First-principles data

formula; case; theory; remark; result
substitutional Al_Si at the coincidence-site interface of C54-structure TiSi2(001) with WC-structured TaN(0001) terminated by Ta; one solute per 1.38 nm² of interface, 7:19 surface-cell match, rotation angle 4.2°, TaN under -1.2% and -1.8% in-plane strain, a shortest, c longest; r²SCAN; "not checked against measurements; an idealized interface, with no sites tried inside the TaN; the host has moments that may be an artifact; the conductor would break within itself first"; solute energy on the TaN fracture surface minus that on a substitutional site in bulk TiSi2 -0.27 eV
C54 TiSi2(001)/bilayer-graphene coincidence interface with Ru at a substitutional Ti site; 1 solute/0.59 nm², 1:4 surface cells, twisted by 0.1°, graphene strained by -2.8% and -3.4% in plane, shortest axis a and longest c; r2SCAN+rVV10; "not checked against measurements; an idealized interface, with no sites tried inside the graphene; the fracture surfaces are metastable"; free-surface segregation energy from a substitutional site in bulk TiSi2 (negative if bound), solute on the TiSi2 fracture surface -0.56 eV